## HfO6PbTi2 (space group R32, #155)
DFT (r2SCAN) results
density of states within about 0.2 eV of the Fermi level: 0.315 states/eV per atom
spin polarisation near the Fermi level: 91.51 %
largest spin moment on one atom: 0.816 μB

## InPb (space group Pm-3m, #221)
DFT-PBE results
density of states within about 0.2 eV of the Fermi level: 0.509 states/eV per atom
mean Fermi velocity: 12.59 10⁵ m/s
elastic constant C11: 35.09 GPa
elastic constant C12: 40.16 GPa
elastic constant C44: 11.98 GPa

## ReSTe (space group P63mc)
vdW-DF results
density of states within about 0.2 eV of the Fermi level: 1.074 states/eV per atom
shear modulus (Hill average): 9.83 GPa
Young's modulus (Hill average): 25.72 GPa
elastic constant C11: 53.07 GPa
elastic constant C12: 14.79 GPa
elastic constant C13: 13.28 GPa

## ordered TiS0.5Se1.5 (space group P3m1, #156)
rSCAN results
remark: doubtful
density of states within about 0.2 eV of the Fermi level: 0.182 states/eV per atom

## MoReS4 (space group R3m)
optB88-vdW results
density of states within about 0.2 eV of the Fermi level: 0.684 states/eV per atom

## AgCu2Au (space group P3m1), -2.4% biaxial strain in the (10-10) plane
DFT-PBEsol results
density of states within about 0.2 eV of the Fermi level: 0.290 states/eV per atom
mean Fermi velocity: 11.18 10⁵ m/s

## AlBNSb (space group Pmm2, #25)
DFT (r2SCAN) results
density of states within about 0.2 eV of the Fermi level: 0.234 states/eV per atom
mean Fermi velocity: 7.430 10⁵ m/s

## mitrofanovite Pt3Te4
LAK results
density of states within about 0.2 eV of the Fermi level: 0.301 states/eV per atom

## ZrTaNb2N4 (space group Pmm2)
DFT (r2SCAN) results
density of states within about 0.2 eV of the Fermi level: 0.350 states/eV per atom

## CoMnNi (space group P3m1, #156), ε_biax = +3% in the (0001) plane
DFT (LDA) results
density of states within about 0.2 eV of the Fermi level: 1.812 states/eV per atom
mean Fermi velocity: 2.318 10⁵ m/s
largest spin moment on one atom: 0.001 μB

## γ′-CFe4
DFT-PBE results
density of states within about 0.2 eV of the Fermi level: 0.988 states/eV per atom
spin polarisation near the Fermi level: -73.38 %
largest spin moment on one atom: 3.007 μB

## FeMn2Ni3 (space group Cmmm, #65)
LAK results
density of states within about 0.2 eV of the Fermi level: 0.637 states/eV per atom
spin polarisation near the Fermi level: -48.31 %
largest spin moment on one atom: 3.334 μB

## TiVGe2Si2 (space group F222)
DFT (LDA) results
density of states within about 0.2 eV of the Fermi level: 0.369 states/eV per atom

## Al2B2N3Sb (space group Amm2, #38)
DFT-PBE results
density of states within about 0.2 eV of the Fermi level: 0.179 states/eV per atom

## Br4Cu5F (space group I4/mmm, #139), P = 9 GPa
DFT-PBEsol results
density of states within about 0.2 eV of the Fermi level: 0.074 states/eV per atom

## Hf2AlTiC4 (space group Pmmm)
DFT (LDA) results
density of states within about 0.2 eV of the Fermi level: 0.323 states/eV per atom

## ZrNbC2 (space group R-3m)
optB86b-vdW results
density of states within about 0.2 eV of the Fermi level: 0.332 states/eV per atom
mean Fermi velocity: 6.031 10⁵ m/s

## Al2Co2Cu (space group R-3m, #166), ε_biax = -3.6% in the (0001) plane
DFT-PBE results
density of states within about 0.2 eV of the Fermi level: 1.118 states/eV per atom
spin polarisation near the Fermi level: -55.47 %
largest spin moment on one atom: 1.263 μB

## tantalum(IV) telluride (TaTe2) (space group R-3m, #166)
PBE+D3(BJ) results
density of states within about 0.2 eV of the Fermi level: 0.639 states/eV per atom
mean Fermi velocity: 5.024 10⁵ m/s

## MnP-type tungsten monophosphide, P = 3 GPa
DFT-PBEsol results
density of states within about 0.2 eV of the Fermi level: 0.409 states/eV per atom

## AuInPdSn (space group F-43m, #216)
DFT-PBE results
density of states within about 0.2 eV of the Fermi level: 0.518 states/eV per atom
mean Fermi velocity: 7.504 10⁵ m/s

## CNbTa (space group P3m1, #156)
SCAN results
density of states within about 0.2 eV of the Fermi level: 0.247 states/eV per atom
mean Fermi velocity: 4.027 10⁵ m/s

## ordered Ba0.5Sr0.5RuO3 (space group Fm-3m, #225), -1.5% biaxial strain in (111), no Poisson relaxation
DFT-PBEsol results
density of states within about 0.2 eV of the Fermi level: 0.585 states/eV per atom
spin polarisation near the Fermi level: 5.96 %
largest spin moment on one atom: 0.686 μB
energy relative to the unstrained cell: 8.175 meV/atom
mean in-plane stress, positive in tension: -6.648 GPa

## BrPW (space group P-6m2, #187)
DFT (r2SCAN) results
density of states within about 0.2 eV of the Fermi level: 0.839 states/eV per atom